{"compound": "rhombohedral Na3Ag3SbAs", "space_group": "R3m", "method": "DFT-PBEsol", "G_Hill [GPa]": 12.84, "Young's modulus (Voigt–Reuss–Hill average) [GPa]": 33.93, "maximum phonon frequency at Γ (simulation cell) [cm⁻¹]": 244.4, "alloy formation enthalpy from the R-3m parent compounds Na3Ag3Sb2 and Na3Ag3As2 [meV/atom]": 3.263, "ν (Hill average)": 0.322, "longitudinal sound speed in the polycrystalline material [km/s]": 3.086}